DFT results

- tetragonal tin monoxide, N_O center, charge -1, atom: Sn with 1 N at 2.17 Å and 3 O at 2.27 to 2.28 Å, 2.2 Å from the defect: DFT (r2SCAN) Sn Bader charge q (ground state) 1.25 e, defect-induced change in the Bader charge on tin -0.07 e
- α-quartz silica, Sn_Si-O_i pair, charge -2, atom: Sn with 5 O at 1.95 to 2.04 Å, part of the defect: DFT (r2SCAN) Sn Bader charge q (ground state) 2.55 e
- rutile SnO2 [P42/mnm], vacancy of O next to interstitial H, charge +1, atom: Sn with 5 O at 2.03 to 2.06 Å and 1 H at 2.12 Å, 2.1 Å from the defect: DFT (r2SCAN) (remark: the H fills the vacancy) Sn Bader charge q (ground state) 2.47 e, defect-induced change in the Bader charge on tin -0.11 e
- wurtzite GaN [P63mc], Sn on Ga's site next to a vacancy of N, charge +2, atom: Sn with 3 N at 2.10 to 2.11 Å, part of the defect: DFT (r2SCAN) (remark: the vacancy's electrons may be shared out unevenly) Sn Bader charge q (ground state) 1.22 e